{"formula": "Ba2Gd(BO3)2Cl", "sg": "P21/m", "xc": "r2SCAN shifted to the HSE06 gap", "refractive index in the long-wavelength limit": 1.75, "high-frequency dielectric constant ε∞": 3.08, "refractive index at 589 nm": 1.78, "Δn (long-wavelength limit)": 0.067, "double refraction for 589 nm light": 0.070, "νd": 53}